DFT results

Compound, Symmetry, Functional, Remark, Result
rhombohedral Ca3Hf5Zr2N10, No. 166, r2SCAN, -, energy above competing phases 21 meV/atom; cohesive energy 6.74 eV/atom; states at Fermi level 0.16 per eV per atom
Li3Mg5Ti14Si2O32, P1, r2SCAN+U, -, energy above competing phases 29 meV/atom
CeThO4, P-3m1, r2SCAN+rVV10, -, energy above competing phases 70 meV/atom
monoclinic RbLi2Bi3Te3S3, No. 12, r2SCAN+rVV10, with spin-orbit coupling, energy above competing phases 65 meV/atom
monoclinic MgIn2(P2S6)2, No. 3, r2SCAN+rVV10, -, energy above competing phases 14 meV/atom; cohesive energy 3.66 eV/atom
rhombohedral Ag3CrF6, No. 148, r2SCAN, -, energy above competing phases 7 meV/atom
VMoC, Pca21, r2SCAN, -, energy above competing phases 38 meV/atom; states at Fermi level 0.52 per eV per atom
monoclinic Zn3In36CrN40, No. 6, r2SCAN, -, energy above competing phases 35 meV/atom
ZnSc3GaAl2O10, C2/c, r2SCAN, -, energy above competing phases 39 meV/atom
CsLa2Ir2Si7, Cmcm, r2SCAN, with spin-orbit coupling, energy above competing phases 71 meV/atom
NaSr2Ta5O10, P21/m, r2SCAN, with spin-orbit coupling, energy above competing phases 93 meV/atom
triclinic AgSc15O16(SeO3)8, No. 1, r2SCAN, -, energy above competing phases 18 meV/atom
triclinic Bi8AuSc7(BO3)16, No. 2, r2SCANh, with spin-orbit coupling, energy above competing phases 21 meV/atom
rhombohedral Ga2AlS4, No. 166, r2SCAN+rVV10, -, energy above competing phases 21 meV/atom
cubic Rb2HgSe, No. 225, r2SCAN+rVV10, with spin-orbit coupling, energy above competing phases 52 meV/atom
Sc2Hf5NbN8, I4/mmm, r2SCAN, -, energy above competing phases 39 meV/atom; states at Fermi level 0.30 per eV per atom